{"compound": "trigonal MgGe3Zn2O6", "space_group": "P3m1", "system": "lattice parameters set to MgSn3Zn2O6 values", "method": "rVV10", "CBM effective mass [m₀]": 0.58}
{"compound": "orthorhombic KBiS2", "space_group": "Imma", "method": "DFT-PBEsol", "ΔH_f [eV atom⁻¹]": -0.7}
{"compound": "trigonal Ni4Cu3Sn7", "space_group": "P3m1", "system": "lattice parameters set to Ni4Cu3In7 values", "method": "DFT (LDA)", "total magnetic moment per atom [Bohr magnetons per atom]": 0.0}
{"compound": "CaCu2O2", "space_group": "I41/amd", "method": "WC", "computed energy band gap [eV]": 1.5}
{"compound": "orthorhombic AuScSn2O6", "space_group": "Pmm2", "method": "DFT-PBEsol", "CBM effective mass [m₀]": 0.26}
{"compound": "Zn2In3AlO8", "space_group": "R-3m", "method": "PBEsol+U", "CBM effective mass [m₀]": 0.22}
{"compound": "tetragonal HfZr3O8", "space_group": "P-4m2", "system": "biaxially strained by +2.25% in the (100) plane", "method": "PBE0@PBE", "computed energy band gap [eV]": 6.8}
{"compound": "HfNbNO3", "space_group": "P21", "method": "DFT-PBEsol", "density ρ [g/cm³]": 8.396, "⟨d_NN⟩ [Å]": 2.011, "length of lattice vector a [Å]": 5.021, "b lattice parameter [Å]": 5.069, "lattice parameter c [Å]": 5.252, "conventional unit cell angle β [degrees]": 99.39}
{"compound": "A15 Mo3Al", "system": "biaxially strained by +2.4% in the (001) plane", "method": "DFT (r2SCAN)", "mean density of states in a window of roughly ±0.2 eV centred on E_F [states/eV per atom]": 0.454, "E_strained − E_unstrained [meV/atom]": 25.55, "average in-plane stress (tensile positive) [GPa]": 10.94}
{"compound": "rhombohedral Y2InGaO6", "space_group": "R3", "method": "DFT-PBEsol", "bulk modulus B [GPa]": 163}
{"compound": "WCu", "space_group": "P4/mmm", "method": "DFT-PBE", "mean density of states in a window of roughly ±0.2 eV centred on E_F [states/eV per atom]": 0.794, "Fermi-surface average of v_F [10⁵ m/s]": 4.835}
{"compound": "rhombohedral GaAlN2", "space_group": "R3m", "system": "R3m-type order, 25% pairs of dissimilar atoms", "method": "PBEsol0", "remark": "doubtful: it includes the strain energy of another functional's geometry", "energy relative to the R3m ordering with 38% unlike pairs [meV/atom]": 0.634}